DFT (r2SCAN) predicts that a neutral vacancy on the Ir sublattice in VIr2 [I4_1/amd] (Ir-rich) has a formation energy of 2.92 eV.
r2SCAN+rVV10 gives a neutral vacancy on the Mo sublattice in 2H-molybdenum(IV) selenide [P6_3/mmc] (Mo-rich) a formation energy of 6.08 eV.
r2SCAN+rVV10 predicts that a neutral vacancy on the Ag sublattice in chalcopyrite silver gallium ditelluride (Ag-rich) has a formation energy of 0.35 eV.
DFT (r2SCAN) predicts that a neutral vacancy on the Ni sublattice in Ni4Ga3Si [Im-3m] (Ni-rich) has a formation energy of 0.31 eV.
DFT (r2SCAN) gives a neutral vacancy on the O sublattice in Gd2GeO5 [P2_1/c] (O-rich) a formation energy of 3.42 eV.
DFT (r2SCAN) predicts that a neutral vacancy on the N sublattice in La5Th3N8 [R-3m] (N-rich) has a formation energy of 3.88 eV.
DFT (r2SCAN) gives a neutral vacancy on the O sublattice in LuTiTaO6 [P2_1/c] (O-rich) a formation energy of 6.18 eV.
r2SCAN+rVV10 gives a neutral vacancy on the Zn sublattice in Cd3ZnS4 [P-43m] (Zn-rich) a formation energy of 4.73 eV.
r2SCAN+rVV10 gives a neutral vacancy on the Te sublattice in SbTe3 [P4/mmm] (Te-rich) a formation energy of -0.02 eV.
hybrid DFT (HSE06) predicts that a neutral vacancy on the S sublattice in Ag2HgSnSeS3 [Pc] (S-rich) has a formation energy of 1.35 eV.
DFT (r2SCAN) predicts that a neutral vacancy on the Cu sublattice in wurtz-stannite Cu2CdSiSe4 (Cu-rich) has a formation energy of 0.10 eV.
DFT (r2SCAN) predicts that a neutral vacancy on the Au sublattice in FePd2Au [P4/mmm] (Au-rich) has a formation energy of 1.23 eV.
r2SCAN+rVV10 predicts that a neutral Sn vacancy in HgSnS [P21/m] (Sn-rich) has a formation energy of 0.90 eV.
DFT (PBEsol) gives a neutral Zn vacancy in Ba3Au3Zn2 [Cmcm] (Zn-rich) a formation energy of 0.51 eV.
r2SCAN+rVV10 predicts that a neutral vacancy on the Se sublattice in AgInSnSe4 [I-4] (Se-rich) has a formation energy of 1.75 eV.
DFT (r2SCAN) gives a neutral vacancy on the N sublattice in dihafnium nitride [Pnnm] (N-rich) a formation energy of 3.98 eV.